Relaxed structures from a DFT study of one triplet O2 molecule in amorphous HfAl2O5

They can include metastable forms, forms that only their symmetry keeps from distorting, and reference structures, such as a clean host or a free molecule. Many lattices were held, and may come from another functional. Learned potentials proposed many of the starting structures, and made any amorphous part.

A cell of the film with one added O2 (28 Al, 14 Hf and 72 O atoms, net moment 2 μB), relaxed in r2SCAN+rVV10:
114
Lattice="10.7325 -0.2375 -0.228 -0.2311 10.6139 0.0199 -0.227 0.023 10.953" pbc="T T T"
O 9.505 0.085 0.02
Hf 3.755 6.572 0.034
Al 9.077 7.259 0.02
Hf 8.844 2.07 0.439
O 4.408 4.773 0.413
O 10.5 8.461 0.382
O 5.568 9.799 0.446
Al 5.444 3.387 0.47
Hf 0.434 5.275 0.736
O 1.929 6.509 0.723
Al 6.214 8.186 0.735
Al 4.608 0.268 1.11
O 0.286 2.508 1.127
O 7.103 3.394 1.117
O 7.919 8.284 1.052
O 2.768 10.029 1.213
O 4.695 2.023 1.332
O 9.507 6.002 1.34
Al 7.992 4.957 1.369
O 4.904 7.338 1.556
Hf 9.412 9.657 1.733
O 8.49 0.913 2.132
O 0.676 0.128 2.389
O 6.935 6.07 2.464
Al 1.039 1.846 2.56
O 8.983 3.618 2.579
O 1.115 4.616 2.627
O 4.848 0.174 2.975
O 2.667 1.587 3.178
Al 4.478 2.099 3.225
Al 7.954 2.253 3.167
Al 5.226 6.594 3.198
Hf 2.293 10.079 3.172
O 4.196 3.958 3.403
O 9.095 8.476 3.415
Al 10.478 3.908 3.556
Al 2.658 4.885 3.557
O 3.445 6.469 3.608
Al 7.706 7.368 3.611
O 6.311 2.51 3.716
O 9.98 5.887 3.661
O 6.125 8.209 3.672
O 1.285 8.465 3.714
O 0.107 2.396 3.907
O 8.663 5.64 3.971
Al 5.185 9.593 4.184
O 3.565 9.08 4.526
O 8.451 1.493 4.731
Al 5.433 3.992 4.815
O 5.702 5.804 4.845
Al 2.629 7.571 4.846
Al 10.166 1.127 4.909
O 1.922 4.081 4.979
O 1.224 6.487 5.078
Hf -0.215 8.151 5.121
O 0.156 10.486 5.083
O 4.537 2.17 5.179
O 10.04 4.052 5.327
O 8.234 7.075 5.361
O 5.909 10.243 5.677
O 7.016 3.743 5.825
Hf 6.689 1.655 5.874
Al 0.753 5.193 6.148
Hf 8.488 5.121 6.22
Hf 2.931 2.989 6.308
O 3.517 6.992 6.384
O 1.489 8.669 6.419
O 4.453 4.337 6.464
Al 5.091 6.179 6.574
O 9.655 8.824 6.555
O 10.348 6.205 6.694
O -0.144 1.712 6.818
O 2.428 1.231 7.075
O 6.175 7.592 7.167
Al 5.748 9.264 7.155
Hf 0.573 10.428 7.156
O 8.107 1.11 7.399
O 1.498 4.288 7.411
O 5.644 2.108 7.553
Al 9.442 2.245 7.673
O 8.937 3.894 7.896
O 4.197 9.173 7.908
O 8.156 6.159 8.01
Hf 2.623 7.966 8.015
Al 5.105 3.763 8.199
O 5.672 5.441 8.2
Hf 9.795 7.581 8.162
O 3.356 3.097 8.54
O 1.998 10.037 8.601
O 10.254 9.791 8.732
O 6.275 10.121 8.652
Al 2.939 1.125 8.823
Al 2.269 4.495 8.935
Al 6.668 6.835 8.881
O 2.988 6.082 9.02
O 0.902 7.904 9.134
Al 5.935 1.412 9.155
Hf 8.325 10.434 9.161
O 9.888 1.799 9.3
Al 8.66 4.967 9.36
O 8.191 8.273 9.368
O 4.409 0.622 9.706
Al 4.707 9.42 9.662
O 5.624 3.104 9.758
O 9.938 6.16 9.853
O 5.513 7.711 9.999
O 7.386 1.313 10.079
O 1.766 1.151 10.194
O 1.174 4.059 10.227
O 3.119 8.547 10.16
Al 0.61 2.393 10.428
O 7.456 5.914 10.474
Hf 1.204 9.51 10.461
O 9.122 3.949 10.752

A cell of the film with one added O2 (28 Al, 14 Hf and 72 O atoms, net moment 2 μB), relaxed in r2SCAN+rVV10:
114
Lattice="10.7325 -0.2375 -0.228 -0.2311 10.6139 0.0199 -0.227 0.023 10.953" pbc="T T T"
O 9.585 0.161 0.022
Al 9.144 7.345 -0.019
Hf 3.756 6.605 0.07
Hf 8.944 2.121 0.496
Al 5.522 3.445 0.533
O 4.514 4.854 0.511
O 5.617 9.816 0.453
O -0.195 8.747 0.588
Hf 0.399 5.307 0.742
O 1.923 6.514 0.732
Al 6.232 8.203 0.771
O 7.958 8.341 1.023
Al 4.656 0.306 1.073
O 0.388 2.495 1.107
Al 7.888 5.212 1.157
O 2.815 10.069 1.17
O 7.179 3.555 1.252
O 9.498 6.075 1.308
O 4.805 2.05 1.363
O 4.862 7.445 1.612
Hf 9.436 9.719 1.716
O 8.477 0.9 2.158
O 0.736 0.098 2.379
O 6.937 6.268 2.376
Al 1.116 1.79 2.527
O 9.371 3.254 2.477
O 1.163 4.637 2.598
O 4.864 0.147 2.971
O 2.742 1.572 3.131
Hf 2.38 10.062 3.132
Al 7.982 2.283 3.213
Al 5.227 6.677 3.247
Al 4.526 2.084 3.25
O 8.636 5.036 3.285
O 4.237 3.956 3.42
O 9.102 8.613 3.402
Al 2.713 4.897 3.51
Al 7.772 7.456 3.528
O 3.441 6.488 3.638
O 1.301 8.529 3.714
O 6.317 2.386 3.794
Al 0.023 3.975 3.844
O 6.175 8.237 3.754
O 0.316 2.255 4
O 7.857 4.358 4.061
Al 5.201 9.611 4.223
O 3.589 9.059 4.545
O 8.489 1.559 4.788
Al 2.548 7.59 4.846
Al 10.166 1.079 4.936
Al 5.381 3.994 4.901
O 1.875 4.129 4.911
O 5.691 5.811 4.875
O 1.049 6.542 4.949
O 8.587 6.779 4.952
Hf -0.271 8.231 5.12
O 0.112 10.438 5.129
O 4.495 2.203 5.214
O 10.064 4.188 5.199
O 5.91 10.262 5.718
Hf 6.682 1.669 5.935
O 6.873 3.722 6.062
Hf 8.454 5.13 6.15
Al 0.728 5.306 6.133
Hf 2.862 3.01 6.295
O 3.434 6.969 6.388
O 1.465 8.661 6.442
O 4.372 4.358 6.481
Al 5.034 6.192 6.591
O 9.595 8.841 6.571
O -0.118 1.735 6.82
O 10.353 6.194 6.781
O 2.43 1.247 7.077
O 6.152 7.594 7.154
Al 5.767 9.279 7.189
Hf 0.583 10.434 7.181
O 8.118 1.133 7.441
O 1.509 4.354 7.357
O 5.577 2.047 7.62
Al 9.467 2.259 7.676
O 9.012 3.92 7.836
O 4.219 9.173 7.939
O 8.121 6.168 7.962
Hf 2.624 7.983 8.038
Al 5.095 3.751 8.208
O 5.613 5.452 8.211
Hf 9.802 7.598 8.152
O 3.333 3.119 8.549
O 2.038 10.057 8.597
O 10.273 9.84 8.734
O 6.295 10.136 8.694
Al 2.983 1.149 8.818
Al 2.254 4.537 8.906
Al 6.639 6.824 8.863
O 2.989 6.107 9.056
O 0.907 7.95 9.145
Hf 8.576 -0.134 9.169
Al 5.957 1.43 9.233
O 9.922 1.834 9.295
Al 8.704 4.983 9.286
O 8.22 8.304 9.369
Al 4.731 9.423 9.69
O 4.421 0.637 9.78
O 5.644 3.146 9.802
O 9.934 6.195 9.823
O 5.531 7.709 10.033
O 1.8 1.177 10.171
O 7.418 1.359 10.152
O 1.17 4.107 10.205
O 3.136 8.559 10.175
Al 0.657 2.427 10.395
O 7.439 5.927 10.409
Hf 1.231 9.559 10.459
O 9.139 3.978 10.699

A cell of the film with one added O2 (28 Al, 14 Hf and 72 O atoms, net moment 2 μB), relaxed in r2SCAN+rVV10:
114
Lattice="10.4811 0.2632 -0.0373 0.2635 10.5905 -0.1359 -0.0382 -0.1349 10.8374" pbc="T T T"
Hf 4.709 6.867 0.001
O 6.567 5.893 0.055
Hf 4.432 10.2 0.059
O 3.795 1.797 0.301
O 8.019 1.844 0.41
O 8.679 7.136 0.392
O 5.803 8.607 0.39
O 8.613 9.947 0.663
O 5.498 3.47 0.797
O 3.304 8.45 0.77
O 2.538 3.915 0.857
Al 9.648 8.509 0.924
O 1.451 10.408 1.041
Al 1.733 5.509 1.132
O 5.902 0.302 1.358
Hf 1.937 1.979 1.356
O 10.296 2.487 1.412
O 0.128 5.191 1.502
Al 7.605 6.289 1.467
O 7.972 4.55 1.692
O 0.492 9.914 1.671
Al 9.72 4.096 1.848
O 4.454 6.309 1.973
O 3.356 0.513 2.101
Al 6.305 9.132 2.051
Hf 5.069 1.913 2.218
Hf 8.235 0.835 2.277
Al 3.386 7.817 2.447
O 7.159 7.589 2.538
O 2.075 6.509 2.631
O 9.823 8.388 2.803
O 6.967 2.319 3.035
O 4.777 8.886 2.998
Al 4.669 5.1 3.249
O 7.484 9.989 3.158
O 3.95 3.402 3.29
O 9.773 0.706 3.436
O 1.611 1.873 3.389
O 2.34 8.97 3.371
O 9.387 3.751 3.521
Al 3.747 10.271 3.533
Al 7.621 3.887 3.619
O 6.329 5.111 3.786
Al 8.249 8.268 3.783
Al 0.738 8.45 3.926
O 4.965 0.785 4.048
Al 1.862 5.825 4.253
Al 2.56 2.964 4.423
O 1.274 4.212 4.424
Al 0.727 0.684 4.531
O 3.623 5.623 4.617
O 8.554 6.7 4.66
O 2.6 0.449 5.072
Al 10.075 3.815 5.128
O 0.854 7.021 5.085
O 0.545 9.645 5.233
O 7.865 9.173 5.289
Hf 6.409 0.303 5.412
O 8.007 4.144 5.438
Al 7.036 5.8 5.536
O 0.076 1.89 5.643
O 7.916 1.53 5.79
O 5.962 7.218 5.9
Al 9.697 6.635 6.046
O 3.122 3.291 6.122
Al 4.088 4.796 6.148
O 5.779 4.587 6.36
O 5.286 9.724 6.43
Al 3.603 10.371 6.368
O 10.309 5.019 6.452
O 2.918 8.76 6.537
O 5.564 1.703 6.778
Al 1.13 8.632 6.771
O 9.905 8.163 6.999
Hf 7.027 3.146 7.071
O 8.096 6.445 7.067
Hf 7.607 8.479 7.123
Hf 9.504 1.079 7.158
O 3.544 6.003 7.244
Hf 4.596 7.748 7.24
O 8.972 2.934 7.639
O 7.915 10.468 7.556
O 0.841 10.135 7.705
O 3.133 0.877 7.844
Al 2.561 2.838 7.788
O 0.933 2.128 8.047
Al 4.968 1.396 8.445
Hf 10.307 4.282 8.405
O 1.472 7.498 8.371
O 1.832 4.39 8.508
O 6.23 7.619 8.503
O 7.241 4.57 8.744
Al 1.597 0.543 8.896
O 3.998 2.84 8.856
Al 2.736 5.897 8.868
Al 10.238 7.872 8.875
O 9.79 6.146 9
O 6.613 2.1 9.097
O 8.513 8.518 9.074
O 3.787 7.592 9.203
O 9.274 0.871 9.291
Hf 7.75 6.481 9.31
O 5.611 10.534 9.308
O 2.71 9.883 9.73
Hf 7.768 10.645 9.676
O 4.178 5.077 9.831
Al 2.141 8.165 10.082
O 9.321 3.67 10.169
O 1.089 1.454 10.363
Hf 7.163 3.537 10.505
O 0.358 8.223 10.52
Al 9.786 1.997 10.558
Al 3.952 3.445 10.552
O 2.185 6.325 10.594

A cell of the film with one added O2 (28 Al, 14 Hf and 72 O atoms, net moment 2 μB), relaxed in r2SCAN+rVV10:
114
Lattice="10.4811 0.2632 -0.0373 0.2635 10.5905 -0.1359 -0.0382 -0.1349 10.8374" pbc="T T T"
O 6.599 5.891 0.034
Hf 4.762 6.879 0.027
Hf 4.424 10.173 0.066
O 3.798 1.803 0.292
O 5.859 8.607 0.349
O 8.717 7.128 0.41
O 8.04 1.898 0.482
O 5.53 3.477 0.746
O 2.371 3.875 0.71
O 3.316 8.373 0.747
O 8.744 10.089 0.691
Al 9.626 8.563 0.86
Al 1.702 5.484 1.056
O 5.91 0.283 1.265
Hf 1.982 1.997 1.482
O 10.265 2.36 1.549
Al 7.589 6.319 1.469
O 7.977 4.592 1.709
Al 9.67 4.017 1.807
O 0.182 5.174 1.938
O 3.272 0.481 2.049
O 4.501 6.306 1.982
Al 6.346 9.207 2.015
Hf 5.139 1.886 2.182
Hf 8.511 0.884 2.352
O 2.11 6.481 2.501
O 7.134 7.635 2.512
Al 3.352 7.819 2.468
O 9.788 8.43 2.666
O 3.853 3.33 2.889
O 4.778 8.967 2.871
O 7.031 2.272 3.019
O 7.581 10.065 3.129
Al 4.67 4.986 3.152
O 2.244 9.055 3.235
O 10.205 0.349 3.331
O 1.71 2.072 3.532
O 9.351 3.61 3.513
Al 0.813 5.897 3.539
Al 3.721 10.28 3.486
Al 7.609 3.849 3.643
O 6.307 5.035 3.783
Al 8.254 8.231 3.752
Al 0.559 8.9 3.83
O 4.988 0.787 3.989
Al 2.582 3.455 4.368
O 1.061 4.413 4.415
O 3.76 7.476 4.547
Al 0.902 0.815 4.615
O 3.691 4.954 4.592
O 8.461 6.62 4.596
O 0.409 7.157 4.724
O 2.663 0.338 5.085
Al 10.017 3.844 5.163
O 2.779 7.046 5.173
O 7.863 9.125 5.261
Hf 6.435 0.303 5.355
O 0.589 9.779 5.429
O 8.019 4.128 5.45
Al 7.002 5.772 5.548
O 0.079 1.936 5.702
O 7.95 1.511 5.754
O 5.924 7.172 5.929
Al 9.653 6.717 5.996
O 3.003 3.206 6.168
Al 4.115 4.617 6.243
O 5.365 9.695 6.426
Al 3.695 10.401 6.409
O 5.829 4.543 6.464
O 10.224 5.082 6.499
O 5.578 1.675 6.777
O 2.94 8.869 6.77
Al 1.142 8.733 6.889
O 9.923 8.2 7.008
Hf 7.076 3.09 7.086
O 8.072 6.534 7.052
Hf 7.524 8.545 7.138
Hf 9.554 1.043 7.189
O 3.607 5.907 7.289
Hf 4.561 7.694 7.29
O 7.938 10.505 7.561
O 9.005 2.911 7.674
Al 2.504 2.792 7.822
O 3.122 0.888 7.89
O 0.773 10.114 7.92
O 0.912 2.084 8.264
Hf 10.27 4.323 8.43
O 1.46 7.51 8.363
Al 4.955 1.421 8.458
O 1.785 4.379 8.481
O 6.195 7.615 8.525
O 4.001 2.889 8.829
O 7.423 4.561 8.773
Al 2.702 5.867 8.881
Al 10.231 7.934 8.867
Al 1.608 0.505 9.028
O 9.787 6.195 9.031
O 6.607 2.127 9.121
O 8.484 8.556 9.1
O 3.751 7.5 9.23
O 9.21 0.948 9.318
Hf 7.763 6.509 9.296
O 5.603 10.546 9.292
O 2.763 9.815 9.735
Hf 7.476 0.115 9.854
O 4.091 5.086 9.941
Al 2.129 8.134 10.089
O 9.497 3.707 10.4
Hf 7.202 3.548 10.539
O 1.943 6.298 10.507
O 0.362 8.353 10.524
O 1.071 1.155 10.62
Al 9.833 1.938 10.63
Al 3.932 3.422 10.55

A cell of the film with one added O2 (28 Al, 14 Hf and 72 O atoms, net moment 2 μB), relaxed in r2SCAN+rVV10:
114
Lattice="10.4811 0.2632 -0.0373 0.2635 10.5905 -0.1359 -0.0382 -0.1349 10.8374" pbc="T T T"
O 6.568 5.876 0.038
Hf 4.706 6.852 -0.026
Hf 4.414 10.149 0.055
O 3.798 1.787 0.301
O 8.015 1.798 0.388
O 8.668 7.14 0.398
O 5.82 8.572 0.386
O 2.471 3.871 0.749
O 3.293 8.43 0.749
O 8.76 10.019 0.672
O 5.494 3.47 0.752
Al 9.65 8.492 0.911
Al 1.716 5.479 1.125
O 5.84 0.25 1.323
Hf 1.927 1.973 1.377
O 10.198 2.372 1.479
O 0.13 5.113 1.532
Al 7.579 6.302 1.464
O 7.965 4.576 1.721
Al 9.691 4.042 1.869
O 4.47 6.329 1.946
O 3.211 0.459 2.047
Hf 5.091 1.887 2.135
Al 6.315 9.159 2.052
Hf 8.502 0.845 2.273
Al 3.353 7.816 2.42
O 7.148 7.603 2.54
O 2.102 6.478 2.601
O 9.829 8.377 2.744
O 7.062 2.292 2.794
O 4.763 8.874 2.961
O 3.83 3.473 3.064
O 7.598 10.04 3.098
O 10.259 0.309 3.191
Al 4.632 5.132 3.214
O 2.311 8.965 3.345
O 1.621 2.036 3.416
O 9.337 3.618 3.535
Al 3.727 10.248 3.485
Al 7.574 3.865 3.585
O 6.289 5.105 3.796
Al 8.265 8.243 3.76
Al 0.595 8.908 3.792
O 4.977 0.722 3.943
Al 2.48 3.25 4.349
Al 1.797 6.013 4.275
O 1.14 4.407 4.4
Al 0.832 0.803 4.534
O 3.572 5.555 4.615
O 8.567 6.689 4.652
O 6.228 2.718 4.906
O 2.616 0.414 5.031
O 5.016 3.021 4.97
Al 10.027 3.879 5.142
O 0.831 7.211 5.156
O 7.811 9.135 5.25
Hf 6.421 0.295 5.39
O 0.486 9.816 5.35
O 8.021 4.189 5.455
O 0.116 1.969 5.637
Al 7.031 5.817 5.577
O 8.037 1.407 5.729
O 5.925 7.211 5.88
O 2.973 3.363 6.121
Al 9.699 6.692 6.053
Al 4.096 4.793 6.186
Al 3.597 10.356 6.347
O 5.279 9.702 6.396
O 10.269 5.061 6.487
O 2.903 8.754 6.528
O 5.798 4.679 6.566
Al 1.105 8.595 6.705
O 5.622 1.597 6.881
O 9.851 8.207 7.033
Hf 9.583 1.021 7.12
Hf 7.048 3.123 7.129
O 8.081 6.481 7.068
Hf 7.568 8.502 7.124
O 3.482 6.014 7.225
Hf 4.565 7.739 7.23
O 7.909 10.464 7.537
O 8.984 2.902 7.606
O 3.1 0.857 7.827
Al 2.495 2.814 7.785
O 0.835 10.047 7.78
O 0.903 2.07 8.17
Hf 10.251 4.292 8.433
O 1.45 7.456 8.378
Al 4.932 1.37 8.486
O 1.774 4.372 8.51
O 6.211 7.617 8.494
O 3.951 2.822 8.834
O 7.37 4.554 8.768
Al 1.582 0.479 8.941
Al 2.678 5.891 8.851
Al 10.229 7.921 8.883
O 9.776 6.175 9.027
O 6.586 2.134 9.12
O 8.486 8.547 9.113
O 9.246 0.871 9.241
O 3.773 7.575 9.193
Hf 7.742 6.501 9.309
O 5.613 10.514 9.314
O 2.732 9.838 9.722
Hf 7.772 10.635 9.662
O 4.156 5.068 9.801
Al 2.137 8.144 10.076
O 9.375 3.615 10.225
O 1.031 1.183 10.525
Al 3.936 3.439 10.52
Hf 7.19 3.525 10.526
Al 9.772 1.912 10.566
O 2.152 6.306 10.59
O 0.379 8.283 10.555

A cell of the film with one added O2 (28 Al, 14 Hf and 72 O atoms, net moment 2 μB), relaxed in r2SCAN+rVV10:
114
Lattice="10.4811 0.2632 -0.0373 0.2635 10.5905 -0.1359 -0.0382 -0.1349 10.8374" pbc="T T T"
O 6.54 5.836 0.035
Hf 4.637 6.766 0.116
Hf 4.436 10.094 0.055
O 3.819 1.707 0.291
O 8.007 1.767 0.414
O 8.62 7.118 0.432
O 5.822 8.495 0.365
O 5.558 3.359 0.748
O 8.81 9.98 0.688
O 3.294 8.386 0.785
O 2.583 3.807 0.896
Al 9.671 8.429 0.933
Al 1.746 5.413 1.149
O 5.915 0.183 1.304
O 0.132 5.021 1.321
Hf 1.963 1.91 1.409
O 10.206 2.291 1.495
Al 7.542 6.229 1.477
O 7.963 4.495 1.663
Al 9.702 3.996 1.793
Al 6.342 9.111 2.036
O 3.247 0.435 2.066
Hf 5.226 1.832 2.144
O 4.566 6.426 2.14
Hf 8.556 0.793 2.301
O 2.006 6.467 2.543
Al 3.298 7.793 2.518
O 7.119 7.536 2.583
O 9.842 8.369 2.765
O 4.791 8.914 2.943
O 7.172 2.197 2.953
O 7.625 9.97 3.123
O 3.79 3.077 3.245
O 10.278 0.306 3.26
O 2.261 9.059 3.307
O 1.623 2.105 3.458
O 9.415 3.711 3.489
Al 3.761 10.259 3.502
Al 7.641 3.838 3.559
O 6.456 5.151 3.8
Al 8.297 8.164 3.76
O 4.992 3.161 3.886
Al 5.009 6.219 3.896
Al 0.576 8.906 3.869
O 5.045 0.688 3.967
Al 1.926 6.139 4.299
O 3.426 7.274 4.437
Al 2.397 3.358 4.48
O 1.124 4.547 4.492
Al 0.876 0.826 4.563
O 3.627 5.124 4.578
O 8.642 6.607 4.614
O 2.65 0.379 5.059
Al 10.01 3.925 5.14
O 0.799 7.284 5.174
Hf 6.465 0.215 5.333
O 7.837 9.019 5.269
O 8.064 4.058 5.425
O 0.492 9.86 5.429
O 5.705 6.856 5.509
O 0.12 2.003 5.631
Al 7.138 5.687 5.562
O 7.986 1.432 5.712
Al 9.722 6.694 6.041
O 3.024 3.189 6.164
Al 4.163 4.567 6.209
O 5.327 9.569 6.327
Al 3.665 10.317 6.362
O 5.861 4.446 6.455
O 10.243 5.065 6.542
O 5.588 1.564 6.747
O 2.912 8.764 6.665
Al 1.114 8.57 6.755
O 8.037 6.5 6.988
Hf 9.651 0.999 7.129
Hf 7.102 2.976 7.055
Hf 4.534 7.608 7.113
O 9.86 8.178 7.089
O 3.541 5.839 7.211
Hf 7.669 8.573 7.195
O 7.963 10.513 7.537
O 9.024 2.851 7.631
Al 2.509 2.731 7.831
O 3.145 0.789 7.86
O 0.82 9.978 7.862
O 0.92 1.974 8.161
O 6.215 7.596 8.276
Al 4.972 1.331 8.435
Hf 10.249 4.268 8.448
O 1.465 7.36 8.403
O 1.786 4.292 8.559
O 7.398 4.546 8.74
O 3.991 2.773 8.838
Al 2.764 5.791 8.873
Al 10.245 7.854 8.923
Al 1.616 0.403 8.969
O 9.708 6.139 9.045
O 6.616 2.086 9.065
O 3.832 7.445 9.168
O 8.483 8.525 9.155
O 9.265 0.82 9.273
Hf 7.687 6.479 9.305
O 5.649 10.479 9.298
O 2.761 9.751 9.733
Hf 7.784 10.636 9.721
O 4.198 4.977 9.867
Al 2.174 8.056 10.082
O 9.375 3.541 10.228
O 1.073 1.152 10.536
Hf 7.212 3.495 10.483
Al 9.803 1.853 10.579
Al 3.986 3.344 10.557
O 2.249 6.228 10.62
O 0.408 8.182 10.581

A cell of the film with one added O2 (28 Al, 14 Hf and 72 O atoms, net moment 2 μB), relaxed in r2SCAN+rVV10:
114
Lattice="10.9359 -0.1394 -0.2525 -0.1407 10.7246 0.3074 -0.2555 0.3071 10.7412" pbc="T T T"
Al 6.663 1.036 -0.006
O 10.373 3.65 0.181
O 3.046 8.753 0.204
O 5.185 9.118 0.21
O 5.874 6.683 0.311
O 8.657 7.704 0.332
O 7.401 10.213 0.284
Hf 8.243 3.883 0.544
Hf 10.712 8.031 0.505
O 9.956 10.004 0.492
O 8.131 1.805 0.585
Al 4.263 7.518 0.596
Hf 0.86 0.539 0.736
O 5.204 0.853 0.937
Al 3.919 10.225 0.907
Al 8.907 0.227 1.051
O 1.288 6.884 1.308
O 1.858 2.158 1.449
Al 3.326 3.277 1.424
O 2.066 4.575 1.522
O 4.888 4.709 1.811
O 7.588 5.473 1.76
O 1.075 9.453 1.842
O 10.471 1.142 1.851
Al 8.315 7.075 1.896
Hf 0.29 3.366 2.299
O 9.189 3.475 2.343
Al 5.934 6.274 2.257
O 4.406 7.304 2.36
O 9.9 7.185 2.554
Al 4.739 0.907 2.663
O 6.989 7.853 2.689
O 3.438 10.274 2.687
Al 1.896 6.04 2.75
O 4.116 2.535 2.854
O 8.45 10.405 2.983
O 0.441 5.171 3.345
Al 1.967 9.381 3.328
O 6.047 0.355 3.617
Al 5.011 3.997 3.628
O 2.162 7.662 3.651
O 6.587 3.103 3.834
Al 8.332 3.383 3.825
O 3.213 5.318 3.794
Al 10.125 5.985 3.846
Hf 10.2 0.539 3.932
O 5.845 5.743 4.08
O 0.244 2.595 4.211
Hf 7.404 9.235 4.279
Hf 4.016 7.281 4.425
O 8.712 4.99 4.463
O 1.096 10.367 4.493
O 8.582 1.785 4.583
Al 6.808 1.456 4.765
O 8.236 7.481 5.039
Al 7.341 5.972 5.108
O 5.637 8.382 5.071
O 9.279 9.623 5.135
O 4.323 3.624 5.323
Al 2.995 4.736 5.446
O -0.119 6.829 5.547
O 2.43 1.855 5.802
O 3.193 8.732 5.793
Al 0.878 2.655 5.874
Al 9.846 8.142 5.885
O 1.372 4.459 5.998
O -0.002 0.959 6.132
O 6.913 10.498 6.108
O 4.161 0.324 6.247
O 3.439 6.246 6.172
O 6.125 2.041 6.342
Al 4.184 2.122 6.308
Hf 1.88 10.479 6.462
Al 0.471 5.745 6.832
O 7.091 5.654 6.81
Hf 5.129 9.44 6.758
O 0.391 9.06 7.013
Al 2.985 7.6 7.32
O 9.998 4.992 7.434
O 9.447 7.469 7.483
Hf 7.264 0.957 7.614
O 0.513 2.805 7.645
Al 10.651 0.982 7.673
O 4.782 7.636 7.76
O 8.993 2.007 7.893
O 3.808 2.678 7.993
Al 5.868 6.279 7.958
O 1.437 6.795 8.003
O 1.567 0.573 8.073
Al 8.517 6.04 8.06
O 2.861 9.22 8.146
O 8.99 10.398 8.252
Al 0.055 8.083 8.518
O 6.208 9.919 8.479
O 5.014 5.051 8.827
O 7.18 7.079 8.841
Hf 10.059 3.536 8.859
O 8.844 9.32 9.028
O 6.096 1.84 9.075
Hf 2.107 2.469 9.082
Al 5.032 3.303 9.212
O 8.362 4.688 9.298
O 1.167 4.228 9.492
Al 2.069 9.991 9.492
O 0.078 1.733 9.741
O 10.604 6.834 9.711
O 0.507 9.272 9.81
Hf 6.759 8.685 10.044
O 2.561 0.715 10.332
O 3.58 3.463 10.435
Hf 1.365 5.952 10.46
O 3.307 6.407 10.465
O 6.067 3.895 10.688
Al 4.837 5.305 10.695

A cell of the film with one added O2 (28 Al, 14 Hf and 72 O atoms, net moment 2 μB), relaxed in r2SCAN+rVV10:
114
Lattice="10.9359 -0.1394 -0.2525 -0.1407 10.7246 0.3074 -0.2555 0.3071 10.7412" pbc="T T T"
Al 6.716 0.938 -0.017
O 7.56 10.197 0.146
O 10.396 3.698 0.229
O 5.216 9.012 0.211
O 5.891 6.617 0.345
O 8.745 7.686 0.302
O 2.885 8.62 0.29
O 10.116 10.072 0.355
O 8.133 1.762 0.644
Hf 8.262 3.823 0.56
Al 4.265 7.52 0.573
Hf 10.698 8.161 0.797
Hf 0.994 0.589 0.852
O 5.237 0.722 0.89
Al 3.918 10.086 0.852
Al 9.012 0.217 0.961
O 1.034 6.723 1.098
Al 3.4 3.319 1.443
O 2.136 4.617 1.454
O 1.939 2.197 1.556
O 7.592 5.405 1.725
O 4.908 4.637 1.806
O 10.505 1.157 1.867
Al 8.321 6.991 1.856
O 0.971 9.498 2.101
Al 5.921 6.218 2.238
Hf 0.351 3.386 2.328
O 4.385 7.223 2.335
O 9.242 3.46 2.353
Al 4.787 0.836 2.611
Al 1.901 5.999 2.635
O 9.878 7.191 2.599
O 6.998 7.782 2.639
O 3.452 10.218 2.672
O 4.189 2.47 2.839
O 8.55 10.256 2.844
O 0.461 5.19 3.342
Al 2.042 9.363 3.463
O 6.105 0.298 3.585
O 2.153 7.596 3.553
Al 5.005 3.928 3.661
Al 8.306 3.358 3.775
O 3.196 5.235 3.783
Hf 10.257 0.519 3.929
O 6.583 3.065 3.905
Al 10.127 5.953 3.865
O 5.809 5.704 4.074
O 0.378 2.572 4.216
Hf 7.441 9.227 4.191
O 8.61 5.058 4.294
O 8.582 1.689 4.421
Hf 4.013 7.207 4.397
O 1.176 10.38 4.6
Al 6.836 1.379 4.791
O 8.221 7.48 5.026
O 5.641 8.336 4.996
O 9.328 9.571 5.046
Al 7.297 5.999 5.081
O 4.302 3.528 5.352
Al 2.99 4.68 5.453
O -0.174 6.733 5.633
O 3.17 8.676 5.761
Al 0.876 2.634 5.945
O 9.602 3.516 5.926
Al 9.795 8.066 5.851
O 2.417 1.793 6.046
O 1.376 4.44 6.071
O 3.485 6.198 6.139
O 6.987 10.404 6.081
O 4.186 0.242 6.204
O -0.062 1.026 6.157
O 6.209 1.891 6.41
Al 4.244 2.035 6.377
O 8.476 3.532 6.436
Hf 1.864 10.446 6.569
Hf 5.203 9.392 6.695
O 7.112 5.714 6.812
Al 0.58 5.789 6.958
O 0.299 9.047 6.959
Al 3.021 7.569 7.312
O 9.248 7.623 7.55
Hf 7.442 0.766 7.698
Al 10.551 1.005 7.741
O 4.795 7.622 7.728
O 0.533 2.778 7.753
O 10.183 5.253 7.791
Al 5.856 6.255 7.977
O 3.869 2.557 8.058
Al 8.481 6.099 8.125
O 1.695 6.611 8.1
O 1.307 0.341 8.226
O 9.003 2.035 8.183
Al 10.223 8.934 8.164
O 2.778 9.166 8.167
O 9.226 10.362 8.227
O 6.288 9.78 8.462
O 5.052 4.975 8.82
O 7.123 7.048 8.927
Hf 10.138 3.571 8.994
O 6.186 1.756 9.071
Hf 2.136 2.415 9.14
Al 5.097 3.207 9.227
O 8.383 4.724 9.349
O 1.287 4.253 9.56
Al 1.89 9.711 9.581
O 0.308 8.726 9.823
O 0.192 1.871 9.928
Hf 6.692 8.665 10.14
Hf 1.521 6.081 10.2
O 2.524 0.6 10.352
O 3.624 3.371 10.452
O 3.401 6.346 10.452
O 6.099 3.831 10.688
Al 4.916 5.242 10.689
